Within DFT (LDA), CsLiTe (space group P-6m2) is found to have an E_form of -1.06 eV/atom. rhombohedral CuTaO3 (space group R-3) was studied in DFT-r2SCAN, where its E_form equals -2.20 eV/atom. Within DFT-r2SCAN, cubic Cs2KAlCl6 (space group Fm-3m) is found to have an E_form of -2.13 eV/atom. Within DFT-r2SCAN, monoclinic ordered HfTe0.75Se0.25 (space group C2) is found to have an E_form of -0.84 eV/atom. rhombohedral CsK2Au3Bi2 (space group R-3m) was studied in SevenNet-l3i5 (machine-learned potential), where its E_form equals -0.40 eV/atom. SrAuNiZn (space group R3m) was studied in DFT-r2SCAN, where its E_form equals -0.31 eV/atom. BaPt2In (space group R-3m) was studied in DFT-PBEsol, where its E_form equals -0.64 eV/atom. Zr2AuZn (space group P4/mmm) was studied in DFT-PBEsol, where its E_form equals -0.40 eV/atom. tetragonal Ru3Co2Al5 (space group P4/mmm) was studied in MACE-MPA-0 (machine-learned potential), where its E_form equals -0.63 eV/atom. hexagonal gallium selenide (space group P63/mmc) was studied in r2SCAN+D3(BJ), where its E_form equals -0.33 eV/atom. As measured, GaSe (phase not stated) has a formation enthalpy of -146.4 kJ/mol, or -0.7587 eV/atom (298 K). cubic NbTi2Mo (space group Fm-3m) was studied in RPA@r2SCAN, where its E_form equals 0.08 eV/atom. orthorhombic Sc2HfN3 (space group Immm) was studied in DFT-HSE06, where its E_form equals -2.06 eV/atom. monoclinic Sn2TeSe6 (space group C2/m) was studied in DFT (LDA), where its E_form equals -0.20 eV/atom. tetragonal Au5Sn2 (space group P4/mmm) was studied in r2SCAN+SOC, where its E_form equals 0.02 eV/atom. Within MS-B86bl, Sc2ZrIn (space group Pmmm) is found to have an E_form of -0.24 eV/atom. tetragonal Ge2C3 (space group I-4m2) was studied in revTPSS (remark: doubtful: it includes the strain energy of another functional's geometry), where its E_form equals 0.65 eV/atom.